According to r2SCAN, CoCu₂Al(112̄0) (R3m, #160) (5.2 Å thick) has a calculated band gap of 0.00 eV. At the PBEsol+D3(BJ) level, In₄P₃As (P3m1, #156) (remark: doubtful: the gap is so narrow that the bands may be inverted) shows a me* of 0.03 m₀. At the MACE-MPA-0 (machine-learned potential) level, Fe7Co (I4/mmm) shows a bulk elastic modulus of 213 GPa. At the r2SCAN level, P_C in Y₂CS (R3̄m, #166) (substitution level 1/7) shows a calculated energy gap between occupied and unoccupied states of 0.000 eV. At the HISS+SOC level, BaMgS₂(100) (Pnma, #62) (3.6 Å thick) shows a calculated band gap of 3.63 eV. According to r2SCAN, ScZr₅Zn₄(110) (P4/mmm, #123) (9.2 Å thick) has a vacuum work function of 3.84 eV. At the HSE06 level, Ir₃Co(100) (Imm2, #44) (5.4 Å thick) shows a magnetization M of 1.02 μ_B/atom. According to PBEsol, Ca₄HfPtO₈ (P2/m, #10) has a volume of 12.7 Å^3/atom.